First-principles data

crystal & symmetry & functional & computed minimum direct band gap [eV] \\
\hline
AlIn₃Sb₄ & #38 & r²SCAN+D4 & 0.439 \\
CdPbSe₄Sn₂ & #12 & mTASK & 1.489 \\